We ran r2SCAN meta-GGA on LaNiAl4 [#63] and found that its absorption cross section per unit volume of a small sphere in water from 400 to 700 nm is 13 μm²/μm³ and its absorption cross section per unit volume of a small sphere in water from 700 to 1350 nm is 4.7 μm²/μm³.
We ran r2SCAN meta-GGA on Pd2CuAu2 [#12] and found that its K_0 is 167 GPa.
We ran HSE06 hybrid DFT on ScNpO4 [#65] and found that its calculated direct band gap is 3.27 eV.
When LiSnSbCl6 [#149] is calculated with r2SCAN+rVV10, the calculated direct band gap is 2.59 eV and the calculated band gap with SOC is 2.08 eV.
We ran r2SCAN+rVV10 on Ba2IrSbN [#123] and found that its real part of the dielectric function at 633 nm is 1.3 and its absorptive part ε_2 of the complex permittivity for 633 nm light is 4.7.
When Ba2HgSbP [#11] is calculated with r2SCAN+rVV10, the principal component of the electric field gradient at the antimony site is -19.9 ×10²¹ V/m², the EFG asymmetry parameter η at the Sb site is 0.73, the abs(C_Q) for Sb is 261 MHz, the highest NQR transition frequency for Sb is 72.2 MHz, the principal component of the electric field gradient at the phosphorus site is 7.45 ×10²¹ V/m² and the EFG asymmetry parameter η at the P site is 0.39.
We ran r2SCAN meta-GGA on Sr3Mg4In4 [#71] and found that its Fermi-level density of states is 0.57 per eV per atom.
We ran r2SCAN meta-GGA on Ba3Ir2Ga4 [C2/m] and found that its ρ × λ (worst axis) is 39.4 ×10⁻¹⁶ Ω m².